{"compound": "ordered AlP0.75Sb0.25", "space_group": "#8", "method": "PBE", "ρ [g/cm³]": 2.923, "average nearest-neighbor distance [Å]": 2.415, "cell parameter a [Å]": 13.32, "cell length b [Å]": 4.016, "lattice constant c [Å]": 6.960, "β angle of the conventional unit cell [degrees]": 100.0}
{"compound": "ordered W0.5Mo0.5", "space_group": "#74", "method": "r2SCAN", "average volume per atom [Å^3/atom]": 15.8}
{"compound": "GaAlAsSb", "space_group": "#156", "system": "substitutional Sn on the Ga site, substituted fraction x = 1/9", "method": "PBE", "remark": "doubtful", "ΔE_sub [eV]": 0.70}
{"compound": "TiGeSi", "space_group": "#15", "system": "(0 0 1) face, 10.9 Å thick layer", "method": "PBE", "surface energy σ [J/m^2]": 1.67}
{"compound": "Rb3NaLi4O4", "space_group": "Pm", "method": "PBEsol", "m_e* [mₑ]": 0.41}
{"compound": "ordered Mg0.5Cd0.5S", "system": "(11-20) film, t_film ≈ 8 Å, surface ∥ parent {110}_cubic", "method": "HSE06@PBE", "calculated direct band gap [eV]": 3.396}
{"compound": "FeB2", "space_group": "#62", "system": "(1 0 0) face, 4.8 Å thick layer", "method": "LAK", "IP [eV]": 5.13}
{"compound": "HfZr3N4", "space_group": "Pm-3m", "method": "PET-OMat-S (machine-learned potential)", "K_0 [GPa]": 244}